Computed values

r2SCAN run on potassium aurate in P21/c finished: G-modulus = 24 GPa, modulus of elasticity = 64 GPa
r2SCAN run on Ti2MnIn in P4/mmm finished: cell volume per atom = 16.0 Å³/atom
HSE06 run on BeAl2GeO6 in Pnma, no spin finished: calculated minimum direct band gap = 6.24 eV, density ρ = 4.56 g/cc
PBEsol+DMFT at 600 K with a fixed double counting, paramagnetic run on Sc3Ni20P6 in Fm-3m finished: DMFT bandgap E_g in the PM phase = 0.0 eV, ratio of the DMFT effective mass to the band mass = 1.30, DMFT electronic specific heat coefficient per formula unit = 45.6 mJ/(mol K²), max. local √⟨m_z²⟩ (DMFT) = 0.99 μB, largest persistent on-site moment along one axis in the paramagnetic DMFT solution = 0.06 μB